Simulation summary

the reaction CH3C(CH)CH2* → CH3C(CH)CH* + H* on Al/Ni-terminated NiAl(110) by harmonic transition-state theory on r2SCAN+rVV10//rev-vdW-DF2 (remark: the same calculation in rev-vdW-DF2 missed its lab check on barriers) → base-10 logarithm of the forward reaction rate constant in s⁻¹ at 200 °C 7.6, base-10 logarithm of the forward reaction rate constant in s⁻¹ at 300 °C 8.6, base-10 logarithm of the forward reaction rate constant in s⁻¹ at 400 °C 9.4, log₁₀(k_−1/s⁻¹), reverse step, per site with θ = 1 for each reacting adsorbate, T = 300 °C 6.6
the reaction CNH2* → CNH* + H* on Ni-terminated δ-Ni2Si(100) (axes b < a < c) by harmonic transition-state theory on optB88-vdW//rev-vdW-DF2 (remark: the same calculation in rev-vdW-DF2 missed its lab check on barriers) → base-10 logarithm of the forward reaction rate constant in s⁻¹ at 200 °C 5.4, base-10 logarithm of the forward reaction rate constant in s⁻¹ at 300 °C 6.9, base-10 logarithm of the forward reaction rate constant in s⁻¹ at 400 °C 8.0, log₁₀(k_−1/s⁻¹), reverse step, per site with θ = 1 for each reacting adsorbate, T = 300 °C 2.7
CH3NH2* dissociation to CH2NH2* + H* at the (110) surface of tungsten by harmonic transition-state theory on r2SCAN+rVV10//rev-vdW-DF2 (remark: the same calculation in rev-vdW-DF2 missed its lab check on barriers) → base-10 logarithm of the forward reaction rate constant in s⁻¹ at 200 °C 6.3, base-10 logarithm of the forward reaction rate constant in s⁻¹ at 300 °C 7.3, base-10 logarithm of the forward reaction rate constant in s⁻¹ at 400 °C 8.0, log₁₀(k_−1/s⁻¹), reverse step, per site with θ = 1 for each reacting adsorbate, T = 300 °C -0.3, log10 of the fraction of gas-phase collisions with the surface that lead to reaction at 300 °C 0.0
surface reaction RhCl(PF3)2_ads → Rh(PF3)2_ads + Cl_ads on Rh(111) with 10.2 × 10¹⁴ cm⁻² of preadsorbed Si, slab cell with a surface area of 1.57 nm² by harmonic transition-state theory on rev-vdW-DF2 (remark: this method missed its lab check on clean surfaces' barriers; an adsorbed state may be short-lived; it may split as it lands; no saddle, as the path falls straight to the products; may be too fast, as any rise to the separated fragments isn't counted) → base-10 logarithm of the forward reaction rate constant in s⁻¹ at 200 °C 10.0, base-10 logarithm of the forward reaction rate constant in s⁻¹ at 300 °C 10.4, base-10 logarithm of the forward reaction rate constant in s⁻¹ at 400 °C 10.7